We ran r²SCAN on rock-salt HfN [Fm-3m] and found that its B_0 is 292 GPa. As measured, it has a bulk modulus of 306 GPa (rock salt).
When the magnesium zinc oxide MgZnO2 [R3m] (+1% biaxial strain parallel to (10-10)) is calculated with PET-MAD-S 1.6 (machine-learned potential), the volume per atom is 11.9 Å^3/atom.
We ran DFT-LDA on the hafnium chromium tantalum nitride HfCrTaN3 [P3m1] (using the HfTiTaN3 cell parameters) and found that its mean nearest-neighbour distance is 2.145 Å and its mean bond length between the Cr site and its 6 nearest neighbours is 2.095 Å.
When Sr2OS [R-3m] is calculated with GGA-PBEsol (remark: doubtful), the theoretical band gap is 2.22 eV.
When the bismuth titanium oxide BiTiO3 [R3m] is calculated with MACE-MPA-0 (machine-learned potential), the min. optical phonon freq. at Γ (imag. as negative) is 98.12 cm^-1.
When the yttrium indium nitride YInN2 [R-3m] is calculated with PW91, the theoretical band gap is 1.34 eV.
We ran SCAN on BiI (bismuth(I) iodide) [Fm-3m] and found that its electronic density of states near the Fermi level (within about 0.2 eV) is 0.802 states/eV per atom and its average band velocity magnitude at E_F is 11.12 10⁵ m/s.
We ran GGA-PBE on the neodymium vanadium chromium oxide Nd2VCrO6 [P4/mmm] (pressure: 4 GPa) and found that its electronic density of states near the Fermi level (within about 0.2 eV) is 1.426 states/eV per atom, its near-E_F spin polarization is 90.87 % and its maximum local spin moment is 3.158 μ_B.
When PdCrOSe [Pm] (ε_[100] = -1.5%, uniaxial) is calculated with DFT-LDA, the magnetization M is 0.00 μB per atom.
We ran GGA-PBEsol on Sr2OBr2 [Cmmm] (remark: doubtful) and found that its orientationally averaged effective hole mass (harmonic average) is 1.338 m_e.
We ran HSE06@PBE on MgZnHf2O6 [Pmc21] and found that its theoretical band gap is 5.15 eV.
We ran r²SCAN on the potassium copper iron oxide K3CuFeO4 [Cmcm] and found that its theoretical band gap on the k-point mesh, which may exceed the true gap (0 if below 0.1 eV) is 1.12 eV.
We ran PBE+D3(BJ) on BiAsTe2 [P3m1] and found that its volume per atom is 29.5 Å^3/atom.
We ran vdW-DF-C09 on the copper tantalum oxide CuTaO3 [R-3c] and found that its B_0 is 236 GPa.
When 4H diamond (carbon) [P6_3/mmc] is calculated with PET-OMAD-S (machine-learned potential), the B_0 is 427 GPa. In experiments on C (diamond, Fd-3m), the bulk modulus is 443 GPa (polycrystal, CVD diamond).
We ran GGA-PBE on rutile titanium(IV) oxide (+1.5% biaxial strain parallel to (100)) and found that its c-axis lattice parameter is 3.008 Å, its theoretical density is 4.103 g/cc, its mean nearest-neighbour distance is 1.972 Å, its minimum first-shell distance around O is 1.972 Å, its distance from oxygen to the furthest atom in its first coordination sphere is 2.005 Å and its lattice strain perpendicular to the (100) planes is -1.814 %. In the lab, unstrained TiO2 (rutile, P42/mnm) shows a = 4.58, c = 2.95 Å and a density of 4.23 g/cm³ (natural mineral).
We ran GGA-PBEsol on LaFeO3 (lanthanum iron oxide) [Pm-3m] and found that its magnetization M is 0.54 μB per atom. Experimentally, LaFeO3 (orthorhombic perovskite, Pnma) has a saturation moment per atom of 0.0088 μB (single crystal, in a saturating field, weak ferromagnetic moment of canted antiferromagnet).
When CdTeMoO6 [P-42_1m] (+1% biaxial strain parallel to (001)) is calculated with PBE+D3(BJ), the strain energy per atom is 1.467 meV atom⁻¹ and the average of the two in-plane principal stresses (tension taken as positive) is 1.636 GPa.
When the calcium hafnium ruthenium oxide Ca2HfRuO6 [P4/mmm] (using the Sr2HfRuO6 cell parameters) is calculated with GGA-PBEsol (remark: doubtful), the magnetization M is 0.18 μB per atom.
When GeZrO3 [Pm-3m] is calculated with LAK, the volume per atom is 14.3 Å^3/atom.
We ran PBE+D3(BJ) on Zr3Se4Te2 [P-3m1] and found that its electronic density of states near the Fermi level (within about 0.2 eV) is 0.241 states/eV per atom.
We ran GGA-PBEsol on the potassium platinum hydride K2PtH4 [I4/mmm] and found that its min. optical phonon freq. at Γ (imag. as negative) is 94.67 cm^-1, its direction-averaged optical dielectric constant is 2.960, its long-wavelength index of refraction (isotropic average) is 1.720 and its double refraction (n_e − n_o) is -0.061.
We ran GGA-PBE on the tungsten molybdenum nitride WMoN2 [P3m1] (-0.8% biaxial strain parallel to (0001)) and found that its volume per atom is 10.1 Å^3/atom.
When the Ti-Ta-Co compound TiTaCo6 [P4/mmm] (+3% biaxial strain parallel to (100)) is calculated with GGA-PBE, the volume per atom is 12.2 Å^3/atom.